Calculated properties

According to HSE06 on r2SCAN geometries, an In atom (bonded to 4 O; to 5 O without the defect; 2.45 Å from the defect) at an O vacancy (charge 0; the missing O was bonded to 2 In and 1 Ga; nearest metals Ga at 1.6 Å, In at 1.8 Å, In at 2.4 Å, Ga at 3.4 Å and In at 3.6 Å) in amorphous InGaZnO$_{4}$ with a low mass density of 4.75 g cm⁻³ (remark: such values missed their lab check, which had only other elements; a learned potential made the glass) has a quadrupole coupling C_Q of ¹¹⁵In of -219 MHz.